Calculated properties

Hf₂PdAl₃ (213̄0) (space group No. 194) by r2SCAN => WF 4.1 eV
Bi8CuSi7O28 (space group P1) by r2SCANh (remark: the magnetic order is undecided) => maximum atomic magnetic moment μ_max 0.99 μB, magnetization 0.06 T
pyrite-type GeN₂ (1 0 0) by r2SCAN+rVV10 => γ_surf 2.2 J/m²
AuHf₇O₁₆ (space group No. 1) by r2SCAN (remark: the magnetic order is undecided) => net spin moment 0.0 μB/atom
RbDyMgSe₃ (space group No. 63) by r2SCAN+rVV10 => average volume per atom 29 Å^3/atom
Mg₁₆Sn₁₅GeP₃₂ (space group No. 82) by r2SCANh => average volume per atom 25 Å^3/atom
Ta₄NiB (2 1 1) (space group No. 124), nonmagnetic calculation by r2SCAN => WF 4.5 eV
BaTiTeO6 (space group P-31c) by HSE06 => theoretical smallest direct band-gap energy E_g,dir 4.29 eV, theoretical band gap including spin-orbit coupling 4.29 eV
Zn₁₆Si₁₆CSb₃₁ (1 1 1) (space group No. 5) by r2SCAN => γ_surf 0.7 J/m²
Hf₄SiN₃ (space group No. 194), Fᵢ center by r2SCAN (remark: with the framework broken) => interstitial fluorine binding energy 3.05 eV
Ba3La4O9 (space group R3) by HSE06 with spin-orbit coupling where it matters, at 300 K => m*_DOS,e (HSE06) 0.56 m₀
barium ditelluride (BaTe₂) (space group No. 140) by G0W0@r2SCAN => theoretical E_g^G₀W₀ 1.56 eV